compound  case  functional  remark  ε(+2/0) − E_VBM (orthorhombic Hf0.5Zr0.5O2) [eV]  ε(+2/0) below the CBM of orthorhombic Hf0.5Zr0.5O2 [eV]  thermodynamic charge-state transition energy (+2/0) measured from the valence band top of amorphous Al2O3 [eV]  depth of the (+2/0) defect level below the conduction band edge of amorphous Al2O3 [eV]  ε(0/-2) − E_VBM (orthorhombic Hf0.5Zr0.5O2) [eV]  ε(0/-2) below the CBM of orthorhombic Hf0.5Zr0.5O2 [eV]
interstitial O near the interface of orthorhombic Hf0.5Zr0.5O2(100) on amorphous Al2O3  0.6 Å into the orthorhombic Hf0.5Zr0.5O2 from interface 1, bonded to 1 Al + 1 Hf + 1 O + 1 Zr at charge +2, bonded to 1 Al + 1 Hf + 1 Zr at charge -2  HSE06  one site in one model; the defect moves or rebonds away from this site; this method missed its lab check  1.26  4.31  0.94  4.50  2.47  3.10